Simulation summary

formula; space group; method; remark; ΘD (elastic) [K]
RbBeSb; P6₃/mmc, hexagonal; PBEsol; -; 255.2
CSi7; P-4m2; GFN1-xTB (tight binding); -; 605.4
NaLiNb2S4; P-3m1; r²SCAN; -; 476.6
Re₅In; Cmmm, orthorhombic; PBEsol; -; 288.1
ZrSc₂Ti₃Sn₃; Amm2, orthorhombic; r²SCAN; -; 330.0
LiLa₂CuO₂S₂; P4̄m2, tetragonal; PBEsol; -; 374.4
Li₆MoO₆; R3̄, rhombohedral; HSE06; -; 570.8
CaOF; C2/m, monoclinic; optPBE-vdW; -; 507.6
Nb2GaC; R-3m; r²SCAN; -; 436.7
AuFeIBr₃; P1, triclinic; SevenNet-l3i5+D3(BJ) (machine-learned potential); doubtful: it relaxed to a cell whose proportions differ from the given one's by over 8%; 99.92
Y2Sc2BiSe3; Cmmm; HSE06; -; 295.8
WPt₂Al₄; R3̄m, rhombohedral; PBEsol; -; 353.8